| compound | symmetry | system | functional | remark | ΔE_f [eV/atom] |
|---|---|---|---|---|---|
| ordered AgCoAl₀.₅Ga₀.₅O₃ | Pmm2 | ferromagnetically ordered | PBEsol | doubtful: it includes the strain energy of another functional's geometry | -1.1 |